{"compound": "ZnIn5", "space_group": "Pmma, orthorhombic", "method": "r²SCAN", "mean density of states in a window of roughly ±0.4 eV centred on E_F [states/eV per atom]": 0.404}